DFT results

| Crystal | Symmetry | Case | Functional | Remark | Result |
|---|---|---|---|---|---|
| Mg₅Co₉P₇ | P6̄ | under uniaxial strain of +2% in the [0001] direction | SCAN | - | near-Fermi-level density of states (DOS, window half-width ≈ 0.4 eV) 0.614 states/eV per atom |
| Rh₂Ni₃Al₁₀ | P4/mmm | (001) in-plane biaxial strain of +3% | revPBE | - | near-Fermi-level density of states (DOS, window half-width ≈ 0.4 eV) 0.408 states/eV per atom |
| RuCo₂NiSi₈ | P2/m | (001) in-plane biaxial strain of +1% | DFT (PBEsol) | doubtful: the average over energy may be far from the value at the Fermi level itself, and can even change the other way | near-Fermi-level density of states (DOS, window half-width ≈ 0.4 eV) 0.344 states/eV per atom |
| WTi₃Se₅TeS₂ | P3m1 | under +1.5% shear between [11̄00] and [0001] | rVV10 | - | near-Fermi-level density of states (DOS, window half-width ≈ 0.4 eV) 0.399 states/eV per atom; strain energy 0.096 meV per atom; shearing stress 0.093 GPa |